Compound & Symmetry & Case & measured & Functional & Result \\
\hline
4H-SnS$_2$ & P6$_3$mc & uniaxially strained by -1.2% along [11-20] & unstrained SnS2 (CdI2 type (C6), P-3m1): smallest direct gap 2.88 eV (direct transition, optical absorption) & HSEsol & theoretical lowest direct bandgap 2.298 eV \\
VInO$_4$-V & - & - & - & GGA-PBEsol & heat of formation -2.05 eV atom⁻¹ \\